{"formula": "Mg2LaPt intermetallic", "sg": "Cmcm", "xc": "DFT-r2SCAN", "DOS near E_F (about ±0.4 eV) [states/eV per atom]": 0.534, "G_Hill [GPa]": 30.21, "E_VRH [GPa]": 78.34, "VRH Poisson's ratio": 0.297, "longitudinal wave speed c_L in a polycrystal [km s⁻¹]": 3.929, "v_t (polycrystal) [km s⁻¹]": 2.112}
{"formula": "Nb3SeS", "sg": "Cmcm", "xc": "r2SCAN+D3(BJ)", "DOS near E_F (about ±0.4 eV) [states/eV per atom]": 0.512}
{"formula": "HfNbN2", "sg": "P-6m2", "xc": "optB86b-vdW", "DOS near E_F (about ±0.4 eV) [states/eV per atom]": 0.307}
{"formula": "Sc3In2Al intermetallic", "sg": "P4/mmm", "case": "neutral scandium vacancy (V_Sc) (next to 8 In and 4 Sc), simulation box of 24 atoms", "xc": "LAK", "DOS near E_F (about ±0.4 eV) [states/eV per atom]": 0.627}
{"formula": "Ti2VTa2C5 (titanium vanadium tantalum carbide)", "sg": "Cm", "xc": "SCAN+rVV10", "DOS near E_F (about ±0.4 eV) [states/eV per atom]": 0.320}
{"formula": "CoAg intermetallic", "sg": "P-6m2", "case": "zinc on the silver site (Zn_Ag) (next to 9 Ag and 3 Co), 1-in-27 replacement", "xc": "DFT-PBEsol", "DOS near E_F (about ±0.4 eV) [states/eV per atom]": 0.787, "spin polarization ratio near the Fermi energy [%]": -55.63, "total spin moment m_s of the cell [μ_B]": 45.7, "maximum site-projected spin moment [μ_B]": 1.780}
{"formula": "ZrCuSi", "sg": "Pnma", "case": "Li substituting for Cu, 1 in 8", "xc": "TASK", "DOS near E_F (about ±0.4 eV) [states/eV per atom]": 0.383}
{"formula": "La4RhIn intermetallic", "sg": "C2/c", "xc": "DFT-HSE06", "DOS near E_F (about ±0.4 eV) [states/eV per atom]": 0.791}
{"formula": "LaIrPdAs2 (lanthanum iridium palladium arsenide)", "sg": "P4/nmm", "case": "zirconium on the lanthanum site (Zr_La), 1-in-8 replacement", "xc": "vdW-DF2", "DOS near E_F (about ±0.4 eV) [states/eV per atom]": 0.441}
{"formula": "HfTiIr2Co2Zn2", "sg": "P-4m2", "case": "neutral Co vacancy, 32-atom cell", "xc": "N12", "DOS near E_F (about ±0.4 eV) [states/eV per atom]": 0.476}
{"formula": "Cr2Rh5 intermetallic", "sg": "C2/c", "xc": "r2SCAN+rVV10", "DOS near E_F (about ±0.4 eV) [states/eV per atom]": 1.068}
{"formula": "Hf4Se7Te", "sg": "P3m1", "case": "arsenic on the selenium site (As_Se) (site 6 of 7), 1-in-21 replacement", "xc": "r2SCAN+D3(BJ)", "DOS near E_F (about ±0.4 eV) [states/eV per atom]": 0.157}